Simulation summary

LaCr3As3 [P1] | r2SCAN+rVV10 | density 6.64 g/cm³ | energy above competing phases 206 meV/atom | cohesive energy 4.07 eV/atom | states at Fermi level 0.39 per eV per atom
TaVMn2Sb2 [P-4m2] | r2SCAN | density 8.72 g/cm³ | energy above competing phases 126 meV/atom | cohesive energy 4.13 eV/atom | states at Fermi level 0.35 per eV per atom
CuNiFeKrS4 [C2/m] | r2SCAN+rVV10 | density 4.07 g/cm³ | energy above competing phases 84 meV/atom | cohesive energy 3.65 eV/atom | states at Fermi level 0.31 per eV per atom
SrGaO [P4/nmm] | r2SCAN | density 4.70 g/cm³ | energy above competing phases 230 meV/atom | cohesive energy 4.26 eV/atom | states at Fermi level 0.29 per eV per atom